First-principles data

| Crystal | Symmetry | Functional | Remark | Total magnetic moment per atom [μB/atom] |
|---|---|---|---|---|
| GdI$_{6}$Sb | C2 | r2SCAN+rVV10 | the magnetic order is undecided | 0.88 |
| AlSiTe$_{3}$ | P$\bar{3}$1m | r2SCAN | - | 0.00 |
| Co$_{2}$Ga$_{8}$Tc | Cmmm | r2SCAN | the magnetic order is undecided | 0.05 |
| Ca$_{2}$GaPd$_{2}$ | C2/c | r2SCAN+rVV10 | - | 0.00 |